Simulation summary

formula, case, functional, remark, "C 1s core-level binding energy (CLBE, from the surface's pre-adsorption vacuum level, aligned to one measured peak) [eV]"
α-cristobalite SiO2(101) with 4.9 single silanols per nm², "C atom (in C5H15N2O3Sn; bonded to 3 H and N; one of 4 alike) of the adsorbed product of the step O-SnMe(NMe2)2* + O3 → O-Sn(NMe2)2(OOOMe)* (earlier: SnMe(NMe2)3 binds at O-H and loses NMe2 as HNMe2), coverage 0.61 per nm²", PBEsol ΔSCF on r2SCAN+rVV10 geometries, "its lab check passed, but had no case like this; the product may have lower forms", 291.36